First-principles data

Bi3SbSe3Te3, 2D sheet / revPBE / ionization potential: 5.3 eV